## cubic SnZn26O27 (F-43m)
HSE06 results
heat of formation: -1.5 eV atom⁻¹

## Ga2GeO5 (Pnma)
r²SCAN results
heat of formation: -2.0 eV atom⁻¹

## trigonal Al35GaAs36 (P-3m1)
r²SCAN results
heat of formation: -0.3 eV atom⁻¹

## cubic Sc16MgGe7Se32 (P-43m)
HSEsol results
heat of formation: -1.4 eV atom⁻¹

## TaMo2O8 (Cm)
r²SCAN+U results
heat of formation: -2.3 eV atom⁻¹

## orthorhombic Hg2SiO4 (Fddd)
r²SCAN+D4 results
heat of formation: -1.5 eV atom⁻¹

## triclinic Cs8PbMg3(SeO4)8·24H2O (P-1)
r²SCAN results
heat of formation: -1.2 eV atom⁻¹

## orthorhombic Al7Fe5Th (Imm2)
r²SCAN results
heat of formation: -0.3 eV atom⁻¹

## tetragonal SnLi2SiS4 (I-42m)
PBEsol results
heat of formation: -0.9 eV atom⁻¹

## trigonal Hf3LiS6 (P-31m)
rev-vdW-DF2 results
heat of formation: -1.6 eV atom⁻¹

## orthorhombic ZnAuMg (Cmcm)
r²SCAN+rVV10 results
heat of formation: -0.4 eV atom⁻¹

## CaLaGe3 (Cmcm)
r²SCAN results
heat of formation: -0.6 eV atom⁻¹

## CaSb2 (C2/m)
r²SCAN+rVV10 results
heat of formation: -0.6 eV atom⁻¹

## monoclinic Ga4Co5Mn (C2/m)
r²SCAN results
heat of formation: -0.2 eV atom⁻¹

## orthorhombic Ga6Ca5O14 (Cmc21)
HSE06 results
heat of formation: -2.4 eV atom⁻¹

## rhombohedral HgAg2I2 (R-3m)
optB86b-vdW results
heat of formation: -0.1 eV atom⁻¹